DFT results

With r2SCAN meta-GGA, we obtain for indium orthophosphate in I41/amd an Eg (r2SCAN, no SOC) of 3.98 eV. Measurements on InPO4 (orthorhombic, Cmcm) find a band gap of 4.5 eV.

Calculations on Rb4Re6S13 in C2/c with r2SCAN+rVV10 yield a computed band gap Eg of 1.57 eV.

Calculations on Cs2TaSeCl5 in I4mm with HSE06 hybrid DFT yield a computed minimum vertical gap between the valence and conduction bands of 2.95 eV, a computed Eg^SOC of 2.77 eV and a computed minimum vertical band gap in the presence of SOC of 2.82 eV.

Calculations on AgAuGaMg2 in P21/m with r2SCAN meta-GGA yield an electric field gradient (EFG) Vzz at silver nuclei of 7.16 ×10²¹ V/m², a (Vxx − Vyy)/Vzz at the Ag site of 0.36, an electric field gradient (EFG) Vzz at gallium nuclei of 5.98 ×10²¹ V/m², a (Vxx − Vyy)/Vzz at the Ga site of 0.25, a modulus of the gallium nuclear quadrupole coupling e²Qq/h of 24.7 MHz and a highest pure quadrupole resonance frequency of gallium of 12.5 MHz.

With HSE06 hybrid DFT, we obtain for C13H18N4O3 in C2/c a computed minimum vertical gap between the valence and conduction bands of 4.43 eV and a computed Eg^SOC of 4.42 eV.

Calculations on BBa2Pt6Zn in R-3m with r2SCAN meta-GGA yield a shortest Pt–B bond length of 2.15 Å, a shortest Pt–Zn bond length of 2.63 Å and a shortest Ba–Pt bond length of 3.22 Å.

With r2SCAN meta-GGA, we obtain for CuGaTa in Amm2 a ρλ along the worst axis of 36.8 ×10⁻¹⁶ Ω m².

Calculations on Br2Eu2S in R-3m with r2SCAN+rVV10 yield a computed band gap Eg of 0.18 eV.